{"formula": "Hf2IrAl3", "sg": "P63/mmc", "case": "(10-10) slab, 4.5 Å film", "xc": "DFT (PBEsol)", "electronic density of states near the Fermi level (within about 0.2 eV) [states/eV per atom]": 1.105}
{"formula": "Ta8Pt", "sg": "I4/mmm", "case": "(100) surface, 4.8 Å film", "xc": "r2SCAN meta-GGA", "electronic density of states near the Fermi level (within about 0.2 eV) [states/eV per atom]": 1.021}
{"formula": "Pd2In", "sg": "Pnma", "case": "(010) slab, 4.2 Å film", "xc": "DFT (PBEsol)", "remark": "doubtful: the cells may differ in a second way, such as a distortion that only some of them made, so their differences needn't come from the stated change", "electronic density of states near the Fermi level (within about 0.2 eV) [states/eV per atom]": 0.524}
{"formula": "Ti4CuSi4", "sg": "C2/m", "case": "(010) slab, 3.6 Å film", "xc": "DFT-LDA", "electronic density of states near the Fermi level (within about 0.2 eV) [states/eV per atom]": 1.166}
{"formula": "W2PtPd3", "case": "(110) film, about 9 Å thick (on the ordered crystal's own axes)", "xc": "OFR2", "electronic density of states near the Fermi level (within about 0.2 eV) [states/eV per atom]": 0.587}
{"formula": "Hf3Ti2In", "sg": "Cmmm", "xc": "DFT (PBEsol)", "electronic density of states near the Fermi level (within about 0.2 eV) [states/eV per atom]": 1.220, "G_VRH [GPa]": 45.81, "aggregate Young's modulus Y (VRH) [GPa]": 120.8, "Poisson's ratio (Voigt–Reuss–Hill average)": 0.319, "isotropic aggregate VP [km s⁻¹]": 4.053, "transverse elastic wave velocity in the polycrystal [km s⁻¹]": 2.092}
{"formula": "Ti2Ga5", "sg": "P4/mbm", "case": "(100) surface, 18.1 Å film", "xc": "PBEsol+D3(BJ)+SOC", "electronic density of states near the Fermi level (within about 0.2 eV) [states/eV per atom]": 0.749}
{"formula": "V4W3Cr", "sg": "P4/mmm", "xc": "WC", "electronic density of states near the Fermi level (within about 0.2 eV) [states/eV per atom]": 0.875}